| Compound | Symmetry | Functional | Result |
|---|---|---|---|
| tetragonal Sn$_{4}$Au$_{3}$IrSr$_{2}$ | P$\bar{4}$m2 | r2SCAN | hyperbolic window width 0.00 eV; mean interband ε″ (800–2500 nm) 31 |
| tetragonal Al$_{2}$CuTi | P4/mmm | r2SCAN | Ti 3d partial density of states at the Fermi level per eV per Ti atom 1.10; Cu 3d partial density of states at the Fermi level per eV per Cu atom 0.13; Al 3p partial density of states at the Fermi level per eV per Al atom 0.17 |